- K$_{2}$NaFeF$_{6}$ in Fm-3m, #225, (110) slab: DFT (r2SCAN) ionization energy 6.62 eV
- ScS in P6$_{3}$/mmc, #194: DFT (r2SCAN) shear modulus 68 GPa, Young's modulus 168 GPa
- Cu$_{2}$MoO$_{4}$ in P4/nbm, #125: r2SCAN+U formation energy -1.25 eV per atom
- CdHfN$_{2}$ in R-3m, #166, temperature: 300: Boltzmann equation in PET-MAD, on a structure that the potential relaxed and DFT didn't mean lattice thermal conductivity at 300 K by the Boltzmann equation in a learned potential 9.63 W/(m K), lattice thermal conductivity in its best direction at 300 K by the Boltzmann equation in a learned potential 11.48 W/(m K), lattice thermal conductivity in its worst direction at 300 K by the Boltzmann equation in a learned potential 5.94 W/(m K), ratio of the best direction's lattice thermal conductivity to the worst's at 300 K by the Boltzmann equation in a learned potential 1.93, mean lattice thermal conductivity with one isotope of each element at 300 K by the Boltzmann equation in a learned potential 9.81 W/(m K), mean width of the phonons, as a share of their frequency, at 300 K by the Boltzmann equation in a learned potential 3.02 %